DFT results

| Formula | Symmetry | System | Method | Remark | Result |
|---|---|---|---|---|---|
| SnSe, doped with 10^20.1 cm⁻³ K, grown at 400 °C with anion share 1 and 10^−2.5 bar of hydrogen, annealed at 275 °C | - | - | VASP (PBEsol with hybrid band edges) | - | log10 of the p-type carrier density in 1/cm³ 20.10; log₁₀ of the charge carried by compensating defects in e per cm³ 17.02; base-10 logarithm of the equilibrium solubility in cm⁻³ 18.94; supersaturation Δμ 0.346 eV |
| ThCu2As2 | P-3m1 | (01-11) surface | r2SCAN+rVV10 | - | specific surface energy 0.81 J/m² |
| TiN-gated HfO2/SiO2 (t_HfO2 = 2.4 nm, t_SiO2 = 0.7 nm, Al ×1 and Zr ×2 in cap plane, VO ×3 in O plane, vacancy ×4 in contact plane, O ×2 in 2nd plane) | - | - | VASP (PBE) | - | Vth -0.167 V; log10 gate leakage -4.32 A/cm²; gate effective work function 4.05 eV |
| Ba7Cu4S4 | P-3m1 | - | GGA-PBE | - | E_f -1.15 eV per atom |
| TmCu2Si2 | I4/mmm | - | r²SCAN | 4f moments left out | net spin moment 0.00 μB per atom |
| NbIO6 | P-421m | - | HSE | - | calculated bandgap 3.03 eV |
| dirhodium phosphide | Fm-3m | (331) surface plane | GGA-PBE | - | specific surface energy 1.69 J/m² |
| ScPd3H | Pm-3m | - | r2SCAN+rVV10 | - | E_f -0.71 eV per atom |
| Sr3GaP3 | Cmce | - | HSE | - | calculated Eg (direct) 1.38 eV |
| ⅔ H + ⅓ CCH on the Si face of 3C-SiC(111) at −2% strain | - | - | VASP (PBE) | - | grafting energy -0.0307 eV per site |
| Ba2PdH | P4/mmm | - | r²SCAN | - | density 5.06 g/cc; ΔE vs. competing phases 94 meV per atom; cohesive energy of the solid 3.09 eV per atom; Fermi-level density of states 0.57 per eV per atom |
| 0.66-µm-thick Al3InP4 layer doped at 1 × 10¹⁵ cm⁻³ | - | - | golden-rule ionisation rates on PBE orbitals with energies matched to HSE06 | - | electron ionization threshold energy 3.80 eV |
| GaAs with Zn impurities at 10^18.1 cm⁻³, grown at 600 °C under conditions corresponding to 0.5 on a scale from anion-poor (0) to anion-rich (1) | - | - | Our DFT code (r2SCAN) | - | log10 of the p-type carrier density in 1/cm³ 18.04; supersaturation Δμ -0.848 eV |
| Ag2ZrBr6 | R-3 | - | r2SCAN+rVV10 | - | density 5.12 g/cc; ΔE vs. competing phases 6 meV per atom; cohesive energy of the solid 3.42 eV per atom |
| Sr3H2(BH4)2F2 | C2/m | - | r²SCAN | - | density 2.95 g/cc; cohesive energy of the solid 3.67 eV per atom |
| Pd/Rh(100) system at a growth temperature of 363 K and a deposition flux of 0.001 monolayers/s | - | - | GGA-PBE | - | E_diff (terrace) 0.725 eV |
| CsPt2Ge2 | I4/mmm | - | GGA-PBE | - | net spin moment 0.00 μB per atom |
| V5Pt | P-3m1 | - | GGA-PBE | - | net spin moment 0.00 μB per atom |
| BaGaGeH | P3m1 | - | r2SCAN+rVV10 | - | E_f -0.64 eV per atom |
| BaNiSn3 | I4mm | - | r2SCAN+rVV10 | - | atomic volume 25.2 Å³/atom |
| Si: silicon with 4 O added and 1 Si removed, structure 69026a | - | - | Our DFT code (PBEsol) | - | energy relative to the starting structure -0.26 eV |
| BaSrHgF6 | P3m1 | - | r²SCAN | - | E_f -3.32 eV per atom |
| LaHCl | R-3m | - | r2SCAN+rVV10 | - | density 4.37 g/cc; ΔE vs. competing phases -28 meV per atom; cohesive energy of the solid 4.31 eV per atom; Fermi-level density of states 0.15 per eV per atom |
| NaLuTe2 | R-3m | - | HSE | - | calculated Eg (direct) 3.24 eV |